First-principles data

Within DFT-HSE06, B-site Si in h-BN (at the measured lattice, charge 0, spin 1/2, about C3v symmetry, nucleus: B with 3 N at 1.43 to 1.46 Å, 2.63 Å from the atom with the most spin, mean of 6 alike) (remark: in a test radical the isotropic part was over 25% off the all-electron value) is found to have a smallest-magnitude principal value of the ¹¹B hyperfine tensor of -0.35 MHz, an intermediate-magnitude principal value of the ¹¹B hyperfine tensor of -1.39 MHz, a ¹¹B hyperfine tensor eigenvalue of largest magnitude of -3.02 MHz and a part of the ¹¹B hyperfine constant a_iso due to core-electron spin polarization of -0.64 MHz.